| formula | space group | system | functional | result |
|---|---|---|---|---|
| hafnium zirconium nitride (Hf2Zr3N5) | I4/mmm, No. 139 | - | LDA | N(E) within ~0.2 eV of E_F 0.320 states/eV per atom |
| Zn2SSe | P4/mmm, No. 123 | - | rSCAN | N(E) within ~0.2 eV of E_F 0.111 states/eV per atom |
| Ti | Im-3m | - | revPBE | N(E) within ~0.2 eV of E_F 2.394 states/eV per atom; Fermi velocity averaged over the Fermi surface 2.910 10⁵ m/s |
| SrIn2Al2 | Imm2 | - | PBE | N(E) within ~0.2 eV of E_F 0.270 states/eV per atom |
| tin germanide (SnGe) | R3m, No. 160 | - | PBE+D3 | N(E) within ~0.2 eV of E_F 0.112 states/eV per atom |
| MnFeNi6 | P4/mmm | -1% biaxial strain in the (001) plane | PBEsol | N(E) within ~0.2 eV of E_F 0.763 states/eV per atom; spin polarization near the Fermi level -32.29 %; maximum local spin moment 3.181 μ_B; strain energy per atom 1.954 meV atom⁻¹; average in-plane stress (σ_xx + σ_yy)/2 (tensile > 0) -2.973 GPa |
| Zr-Ti compound ZrTi5 | P-6m2, No. 187 | external pressure of 5 GPa | r²SCAN | N(E) within ~0.2 eV of E_F 0.838 states/eV per atom |
| beryllium copper oxide (BeCu3O4) | Cm, No. 8 | - | LDA | N(E) within ~0.2 eV of E_F 0.951 states/eV per atom; maximum local spin moment 0.000 μ_B |
| Mn-Fe-Pd compound MnFe2Pd3 | P4/mmm, No. 123 | strained +4.5% in shear between [001] and [100] | PBE | N(E) within ~0.2 eV of E_F 0.725 states/eV per atom; spin polarization near the Fermi level -61.70 %; maximum local spin moment 3.796 μ_B; strain energy per atom 7.981 meV atom⁻¹; shear stress component 3.993 GPa |
| VPtS4 | P2/m | at 6 GPa | PBE | N(E) within ~0.2 eV of E_F 0.434 states/eV per atom; spin polarization near the Fermi level 69.12 %; maximum local spin moment 1.120 μ_B |
| Co-Cu-Sn compound CoCuSn2 | P-6m2, No. 187 | - | PBEsol | N(E) within ~0.2 eV of E_F 0.723 states/eV per atom |
| Pd2GeSi | Pmm2 | - | PBEsol | N(E) within ~0.2 eV of E_F 0.422 states/eV per atom; Fermi velocity averaged over the Fermi surface 6.773 10⁵ m/s |
| hafnium titanium aluminum carbide (Hf3TiAl2C2) | P3m1, No. 156 | - | LAK | N(E) within ~0.2 eV of E_F 0.291 states/eV per atom |
| Mg-Ir compound Mg3Ir | P63/mmc, No. 194 | biaxial ε_∥ = +1.5%, (0001) plane | PBEsol | N(E) within ~0.2 eV of E_F 0.336 states/eV per atom; strain energy per atom 4.979 meV atom⁻¹; average in-plane stress (σ_xx + σ_yy)/2 (tensile > 0) 2.857 GPa |
| TaVN2 | P-6m2 | - | LDA | N(E) within ~0.2 eV of E_F 0.108 states/eV per atom |
| C54-TiSi2 | - | external pressure of 5 GPa | LAK | N(E) within ~0.2 eV of E_F 0.323 states/eV per atom |
| nickel tin silicide (Ni3Sn3Si) | Cm, No. 8 | - | r²SCAN+rVV10 | N(E) within ~0.2 eV of E_F 0.371 states/eV per atom |
| MoRe | Cmmm | at 16 GPa | PBE | N(E) within ~0.2 eV of E_F 0.887 states/eV per atom; Fermi velocity averaged over the Fermi surface 7.232 10⁵ m/s; enthalpy relative to the P3m1 phase -114.3 meV atom⁻¹ |
| potassium erbium hydride (KErH2) | P-3m1, No. 164 | fixed KLaH2 cell | PBEsol | N(E) within ~0.2 eV of E_F 1.708 states/eV per atom; Fermi velocity averaged over the Fermi surface 0.992 10⁵ m/s; spin polarization near the Fermi level -60.21 %; maximum local spin moment 2.452 μ_B |
| Cu2PI | R-3m, No. 166 | - | TPSS | N(E) within ~0.2 eV of E_F 0.532 states/eV per atom; Fermi velocity averaged over the Fermi surface 6.525 10⁵ m/s |
| zirconium titanium molybdenum nitride (ZrTi2MoN4) | R3m, No. 160 | biaxial ε_∥ = +1.2%, (10-10) plane | PBEsol | N(E) within ~0.2 eV of E_F 0.469 states/eV per atom; strain energy per atom 3.971 meV atom⁻¹; average in-plane stress (σ_xx + σ_yy)/2 (tensile > 0) 5.564 GPa |
| Fe3NiB2 | Fmm2 | - | LDA | N(E) within ~0.2 eV of E_F 1.027 states/eV per atom; spin polarization near the Fermi level -28.87 %; maximum local spin moment 1.559 μ_B |
| WC-type MoC | - | +1% strain along [0001], no Poisson relaxation | LDA | N(E) within ~0.2 eV of E_F 0.211 states/eV per atom; Fermi velocity averaged over the Fermi surface 5.614 10⁵ m/s; strain energy per atom 2.617 meV atom⁻¹; uniaxial stress (tension positive) 9.028 GPa |
| Zr2SiO3 | P-6m2, No. 187 | - | r²SCAN | N(E) within ~0.2 eV of E_F 0.494 states/eV per atom |
| Ag-Au-Cu-Sn compound AgAu3Cu2Sn2 | Pm, No. 6 | biaxially strained by +3% in the (001) plane, cell otherwise fixed | PBE | N(E) within ~0.2 eV of E_F 0.327 states/eV per atom; strain energy per atom 18.66 meV atom⁻¹; average in-plane stress (σ_xx + σ_yy)/2 (tensile > 0) 5.038 GPa |
| iron niobium sulfide (FeNbS4) | P-6m2, No. 187 | biaxially strained by +4.5% in the (0001) plane, cell otherwise fixed | rev-vdW-DF2 | N(E) within ~0.2 eV of E_F 0.792 states/eV per atom; spin polarization near the Fermi level -22.72 %; maximum local spin moment 1.730 μ_B; strain energy per atom 39.39 meV atom⁻¹; average in-plane stress (σ_xx + σ_yy)/2 (tensile > 0) 7.409 GPa |
| antiperovskite Co3SnC | Pm-3m | no spin | LDA | N(E) within ~0.2 eV of E_F 1.144 states/eV per atom; relative energy (reference: run with ferromagnetic initial moments) 2.76 meV per Co atom |
| Hf2NTe | Pmm2 | - | LAK | N(E) within ~0.2 eV of E_F 0.394 states/eV per atom; Fermi velocity averaged over the Fermi surface 4.107 10⁵ m/s |
| Ti-Nb-Ru compound TiNbRu2 | P4/mmm, No. 123 | - | revPBE | N(E) within ~0.2 eV of E_F 0.824 states/eV per atom; Fermi velocity averaged over the Fermi surface 3.299 10⁵ m/s |
| Zn5S3Te2 | I4/mmm, No. 139 | - | RPBE | N(E) within ~0.2 eV of E_F 0.129 states/eV per atom |
| Au-Al-Bi compound AuAl2Bi2 | C2/c, No. 15 | under uniaxial strain of -1% in the [001] direction | PBEsol | N(E) within ~0.2 eV of E_F 0.343 states/eV per atom; strain energy per atom 0.553 meV atom⁻¹; uniaxial stress (tension positive) -0.915 GPa |
| HfZrSi4 | Amm2 | - | PBEsol | N(E) within ~0.2 eV of E_F 0.233 states/eV per atom |